At the r²SCAN+rVV10 level, rubidium hexafluorobismuthate (space group R-3) shows a hole mass in the heaviest direction of 29.36 mₑ, a holes' distance to the next band at their edge of 0.09 eV, an electrons' least distance to the next band, among the states near their edge of 5.00 eV and a holes' least distance to the next band, among the states near their edge of 0.00 eV.